Computed values

Formula & Symmetry & Case & Theory & Remark & Result \\
\hline
In2B2PSbAs2 & C2 & - & PET-OMAD-S (machine-learned potential) & - & atomic volume 20.1 Å3/atom \\
1T-platinum disulfide & - & at the lattice parameters of PtSe2 & DFT-LDA & doubtful: the gap is so narrow that the bands may be crossed or inverted & theoretical minimum direct band gap 0.451 eV \\
BiTaTe4 & P-6m2 & - & PET-OMat-S (machine-learned potential) & doubtful: it includes the strain energy of another functional's geometry & E_f -0.07 eV/atom \\
K2TaNbO6 & R3m & (0001) biaxial strain, ε = +1.5% & RPBE & - & m_e* 0.78 mₑ \\
Zr3TiO8 & P-4m2 & under 6 GPa & optB88-vdW & - & theoretical E_gap 2.36 eV \\
MgZnHgTe3 & C222 & - & PET-MAD-S 1.6 (machine-learned potential) & - & Hill-averaged shear modulus G_H 16.05 GPa; Young's modulus (Voigt–Reuss–Hill average) 42.55 GPa; maximum zone-centre phonon frequency ω_max of the modelled cell 274.6 cm-1; configurational energy (Imm2 ordering taken as zero) 0.571 meV atom⁻¹ \\
chalcopyrite BeSnAs2 & I-42d & -0.5% uniaxial strain along [110] & DFT (PBEsol) & - & strain energy 0.199 meV atom⁻¹; uniaxial stress (tension positive) -0.582 GPa \\
PtAgCuAl & Pmmm & - & DFT (PBEsol) & - & atomic volume 14.2 Å3/atom \\
GeSn2 & P-3m1 & - & DFT (PBE) & - & density of states N(E) averaged over approximately E_F ± 0.2 eV 0.110 states/eV per atom \\
PbCaZr2O6 & P4/mmm & - & HSE06@PBE & - & theoretical E_gap 4.30 eV \\
sodium niobate & R3m & (0001) plane strained biaxially by +1.5%, remaining dimensions unchanged & DFT (PBE) & - & strain energy 5.275 meV atom⁻¹; average in-plane stress (tensile positive) 4.232 GPa \\
Fe7Co & Im-3m & - & DFT (PBE) & - & density of states N(E) averaged over approximately E_F ± 0.2 eV 0.739 states/eV per atom; degree of spin polarisation around E_F 25.82 %; max. atomic spin moment m_s 2.442 μB \\